Calculated properties

Formula, Case, Theory, Remark, Transition-state energy above the adsorbed reactants [eV], Transition-state energy relative to the separated reactants [eV], "E_a,rev (from adsorbed products) [eV]"
α-cristobalite SiO2(101) with 4.9 single silanols per nm², "reaction O-SiH3* + MeNH2 → O-SiH2(NHMe)* + H2 (co-reactant's ligand exchange; following O-H* + SiH3(NiPr2) → O-SiH3* + HNiPr2; the grafted Si is bonded to one O of the surface), 1.63 nm² cell", rev-vdW-DF2//r2SCAN+rVV10, r2SCAN+rVV10 missed its lab check on barriers; a higher saddle may lie on the way, 1.26, 0.37, 1.26